Calculated properties

Q: What does GGA-PBEsol give for Ru5Co2 [R-3m]?
A: The transverse speed of sound in a polycrystal is 3.811 km/s and the elastic Debye temperature is 540.9 K.

Q: What does GGA-PBEsol give for a neutral vacant sodium site (VNa) in NaPSe3 [P-1] (30-atom cell, from the pure elements)?
A: The formation energy is 2.80 eV.

Q: What does GGA-PBEsol give for a thin (001)-oriented layer of Hf2IrPd (about 9 Å thick (on the ordered crystal's own axes), with Rh for the outermost Ir)?
A: The density of states within about 0.2 eV of the Fermi level is 0.727 states/eV per atom.

Task: estimate the GGA-PBEsol result for a neutral oxygen interstitial defect (O(i)) in Ga3AlP2As2 [Amm2] (32-atom cell, from the pure elements).
Answer: formation energy -1.97 eV

Q: What does GGA-PBEsol give for a (10-10)-oriented ScNb2B6 surface [P6/mmm] (9.3 Å film)?
A: The surface energy is 3.94 J/m2.

Task: estimate the r²SCAN result for La2VAsO8 [I-4m2].
Answer: formation energy -2.99 eV/atom

Q: What does rev-vdW-DF2 give for Rh3GeBi2 [Cmc21]?
A: The density of states within about 0.4 eV of the Fermi level is 0.535 states/eV per atom.

Task: estimate the HSE06+D3(BJ) result for Ti2Sn3Se10 [P-1].
Answer: density of states within about 0.4 eV of the Fermi level 0.218 states/eV per atom

Task: estimate the MACE-MPA-0 (machine-learned potential) result for SrPt2CuSi2 [P-3m1].
Answer: lowest optical phonon at the zone centre (negative if imaginary) 59.53 cm⁻¹

Q: What does BEEF-vdW give for a (1 0 0)-oriented La2NBi surface [P4/nmm] (9.5 Å film) (remark: doubtful: it includes the strain energy of another functional's geometry)?
A: The surface energy is 0.77 J/m2.

Q: What does LDA give for SrAgO2 [C2/m]?
A: The volume is 14.6 Å³/atom.

Task: estimate the GGA-PBEsol result for TiNbSi4 [F222].
Answer: density of states within about 0.2 eV of the Fermi level 0.259 states/eV per atom

Q: What does r²SCAN give for Fe2Co3Pd3 [P-1] (remark: doubtful: it relaxed to a cell whose proportions differ from the given one's by over 8%)?
A: The density of states within about 0.4 eV of the Fermi level is 0.741 states/eV per atom, the spin polarisation near the Fermi level is -64.36 % and the largest spin moment on one atom is 3.106 μB.

Q: What does TM give for a (0 0 1)-oriented PbO2 surface [C2/m] (8.4 Å film) (remark: doubtful: it includes the strain energy of another functional's geometry)?
A: The surface energy is 0.85 J/m2.

Q: What does GGA-PBEsol give for Co2B [I4/mcm]?
A: The lattice constant a is 4.902 Å and the lattice constant c is 4.184 Å.
In the lab, Co2B (I4/mcm) shows a = 5.012, c = 4.22 Å (C16 (CuAl2 type)).

Task: estimate the HSE result for a (11-20)-oriented CoCu surface [R-3m] (6.2 Å film).
Answer: magnetic moment 0.99 μB/atom